Computed values

| formula | space group | case | method | energy relative to the unstrained cell [meV/atom] | mean in-plane stress, positive in tension [GPa] |
|---|---|---|---|---|---|
| Al1 As3 Ga4 P2 | R3m | (0001) in-plane biaxial strain of -1.5% | PET-OMat-S+D3(BJ) (machine-learned potential) | 5.121 | -2.601 |
| Ge1 O4 Si1 | P2₁/c | (001) in-plane biaxial strain of +1.5% | PET-OMat-S (machine-learned potential) | 4.960 | 5.761 |